## Cl interstitial in amorphous InGaZnO4 (cooling rate 3 K/ps), Fermi level at the conduction band minimum, against ½Cl2
r²SCAN results
remark: a learned potential made the glass; not checked against measurements
site-to-site standard deviation of the formation energy in charge state -1: 0.31 eV